DFT (PBEsol) predicts that CSi₂Sn (Pmm2, #25) (at 4.5 GPa) (remark: doubtful: the average over energy may be far from the value at the Fermi level itself, and can even change the other way) has an electronic DOS in a window of about ±0.2 eV centered on the Fermi energy of 0.407 states/eV per atom. DFT (PBEsol) gives Al₂CoRu₂ (R3m, #160) (remark: doubtful) an electronic DOS in a window of about ±0.2 eV centered on the Fermi energy of 0.916 states/eV per atom and a maximum local spin moment of 0.790 μ_B. r²SCAN+SOC gives Au₄MgTi (Cmmm, #65) an electronic DOS in a window of about ±0.2 eV centered on the Fermi energy of 0.334 states/eV per atom. vdW-DF3-opt2 predicts that L12 AlPt₃ (+1.6% biaxial strain in the (110) plane, other dimensions held) has an electronic DOS in a window of about ±0.2 eV centered on the Fermi energy of 0.722 states/eV per atom, an average Fermi velocity of 3.781 10⁵ m/s, a strain energy of 11.71 meV per atom and an average of the two in-plane principal stresses (tension taken as positive) of 7.822 GPa. DFT-LDA predicts that PdSi₂Zr₂ (Immm, #71) (at 1.5 GPa) has an electronic DOS in a window of about ±0.2 eV centered on the Fermi energy of 0.641 states/eV per atom. r²SCAN+rVV10 gives Ru3Ge (Fm-3m) (on the lattice of Co3Ge) an electronic DOS in a window of about ±0.2 eV centered on the Fermi energy of 1.175 states/eV per atom and an average Fermi velocity of 2.410 10⁵ m/s. r²SCAN+SOC predicts that Au₄In (I4/m, #87) has an electronic DOS in a window of about ±0.2 eV centered on the Fermi energy of 0.289 states/eV per atom. rev-vdW-DF2 predicts that BaHfP2 (R-3m) has an electronic DOS in a window of about ±0.2 eV centered on the Fermi energy of 0.163 states/eV per atom and an average Fermi velocity of 5.450 10⁵ m/s. PBEsol+SOC gives MoPt₃ (Pm3̄m, #221) (-1.5% biaxial strain in the (001) plane) an electronic DOS in a window of about ±0.2 eV centered on the Fermi energy of 1.253 states/eV per atom, a maximum local spin moment of 0.948 μ_B and a largest magnitude of the atomic orbital moment μL of 0.030 μ_B. DFT-LDA gives Cu₃FeNi₃ (I4mm, #107) an electronic DOS in a window of about ±0.2 eV centered on the Fermi energy of 1.075 states/eV per atom, a spin polarization P close to the Fermi level of -29.73 % and a maximum local spin moment of 2.269 μ_B. DFT (PBEsol) gives PTeU (P4/nmm, #129) an electronic DOS in a window of about ±0.2 eV centered on the Fermi energy of 2.457 states/eV per atom, a spin polarization P close to the Fermi level of 78.95 %, a shear modulus (VRH average) of 15.70 GPa, a VRH-averaged elastic modulus E of 44.41 GPa, a C11 of 118.9 GPa and a C12 of 71.86 GPa. rVV10 gives AlMg₃Sc₄ (P4/mmm, #123) an electronic DOS in a window of about ±0.2 eV centered on the Fermi energy of 0.974 states/eV per atom. DFT (PBEsol) gives Pd5AgSe (P4/mmm) an electronic DOS in a window of about ±0.2 eV centered on the Fermi energy of 0.461 states/eV per atom. DFT (PBEsol) gives La4SiGe3 (Cm) an electronic DOS in a window of about ±0.2 eV centered on the Fermi energy of 0.876 states/eV per atom, a shear modulus (VRH average) of 39.79 GPa, a VRH-averaged elastic modulus E of 100.0 GPa, an isotropic Poisson ratio (VRH) of 0.257, an isotropic aggregate VP of 4.332 km/s and an aggregate shear-wave velocity VS of 2.477 km/s. DFT-LDA predicts that F₅O₂Pd (P1, #1) (+2.4% uniaxial strain along [001], other dimensions held) has an electronic DOS in a window of about ±0.2 eV centered on the Fermi energy of 0.687 states/eV per atom. TM gives BrDyI (P2₁/m, #11) an electronic DOS in a window of about ±0.2 eV centered on the Fermi energy of 2.317 states/eV per atom, a spin polarization P close to the Fermi level of -82.04 % and a maximum local spin moment of 4.082 μ_B.